1. W7Ag [Cmmm], (010) surface, 4.4 Å film: HSE (remark: doubtful: it includes the strain energy of another functional's geometry) surface formation energy 2.97 J/m^2
2. FrPbBi intermetallic [#44], (010) surface plane, 10.8 Å thick: HSE surface formation energy 0.14 J/m^2
3. lithium scandium fluoride (LiScF₄) [#88], (001) surface plane, 7.5 Å thick: HSE surface formation energy 0.36 J/m^2
4. FeCo₂Ni₄ intermetallic [#160], (112̄0) surface plane, 3.7 Å thick: MACE-MPA-0 (machine-learned potential) surface formation energy 2.37 J/m^2
5. (112̄0) HgZn₄S₂Te₃ surface [#160], 4.1 Å thick: r²SCAN surface formation energy 0.15 J/m^2
6. zirconium cobalt germanide (ZrCo₄Ge₆) [#121], (100) surface plane, 9.2 Å thick: r²SCAN surface formation energy 1.71 J/m^2
7. (112̄0) Ti₃TaC₂N₂ surface [#166], 6.1 Å thick: rev-vdW-DF2 (remark: doubtful: it includes the strain energy of another functional's geometry) surface formation energy 3.47 J/m^2
8. scandium bismuth selenide (ScBiSe₃) [#11], (010) surface plane, 7.9 Å thick: r²SCAN surface formation energy 0.49 J/m^2
9. Fe₅Co₆Al intermetallic [#71], (001) surface plane, 6.0 Å thick: EAM (force field) surface formation energy 1.84 J/m^2
10. YPtSn intermetallic [#189], (101̄0) surface plane, 6.4 Å thick: r2SCAN+SOC (remark: doubtful: it includes the strain energy of another functional's geometry) surface formation energy 1.38 J/m^2
11. ScTiNi₂ intermetallic [#123], (110) surface plane, 4.3 Å thick: DFT-LDA (remark: doubtful: it includes the strain energy of another functional's geometry) surface formation energy 1.69 J/m^2
12. Ir6NiGa5 [Immm], (001) surface, 12.7 Å film: PET-OMat-S (machine-learned potential) surface formation energy 1.31 J/m^2
13. Hf₂Ni₂Sn intermetallic [#136], (100) surface plane, 3.5 Å thick: r²SCAN surface formation energy 2.06 J/m^2
14. platinum copper germanide (Pt₄Cu₅Ge) [#2], (001) surface plane, 11.5 Å thick: PET-OMat-S (machine-learned potential) surface formation energy 1.69 J/m^2
15. HfAu5 [Cmmm], (010) surface, 6.0 Å film: SevenNet-l3i5 (machine-learned potential) (remark: doubtful) surface formation energy 0.78 J/m^2
16. TiMo [Pmmn], (100) surface, 6.6 Å film: PET-OMat-S (machine-learned potential) surface formation energy 2.07 J/m^2
17. Hf₃IrAu₂Al₃ intermetallic [#189], (101̄0) surface plane, 5.8 Å thick: PET-OMAD-S (machine-learned potential) surface formation energy 1.96 J/m^2
18. PdAu₄Al intermetallic [#38], (010) surface plane, 6.0 Å thick: N12 (remark: doubtful: it includes the strain energy of another functional's geometry) surface formation energy 1.20 J/m^2
19. CuMoO4 [Cmcm], (110) surface, 14.4 Å film: r2SCAN+rVV10 (remark: doubtful: it includes the strain energy of another functional's geometry) surface formation energy 2.30 J/m^2
20. Pb4SnS4Se [Imm2], (010) surface, 11.8 Å film: GGA-PBEsol surface formation energy 0.19 J/m^2
21. (010) Al₃BP₃As surface [#25], 9.3 Å thick: PET-OMAD-S (machine-learned potential) surface formation energy 0.92 J/m^2
22. IrPt₃ intermetallic [#129], (100) surface plane, 6.9 Å thick: PET-OMat-S (machine-learned potential) surface formation energy 2.06 J/m^2
23. (110) face-centered cubic Ru surface, 16.0 Å thick: AM05 (remark: doubtful: it includes the strain energy of another functional's geometry) surface formation energy 3.26 J/m^2
24. zirconium carbide (Zr₃C₂) [#166], (112̄0) surface plane, 5.0 Å thick: r²SCAN surface formation energy 2.67 J/m^2